First-principles data

With DFT (r2SCAN), we obtain for the Σ21 (4-21)[11-2] symmetric tilt grain boundary in bcc W a min. W-W interatomic distance, d_min of 2.47 angstrom.